DFT results

r²SCAN predicts that substitutional C on the N site (next to 1 Nb and 1 Ta) in N4NbO4Ta3 (No. 8) (25% C-doped) has a calculated widest gap near the Fermi level of 0.868 eV and a calculated gap between filled and empty levels of 0.345 eV.